First-principles data

Q: What does DD-PBE0 on HSE06 geometries give for chromium substituting for silicon in 4H-carborundum (4H polytype, charge -1, spin 3/2, on the quasi-cubic site of Si, about Cs symmetry, nucleus: Cr with 4 C at 2.00 to 2.03 Å, part of the defect and with the most spin) (remark: transition-metal guests' couplings missed their lab check; the orbital term is left out, and may be large)?
A: The isotropic ⁵³Cr hyperfine coupling constant is 15.5 MHz and the chromium-53 anisotropic hyperfine coupling T (A∥ = a_iso + 2T) is -4.41 MHz.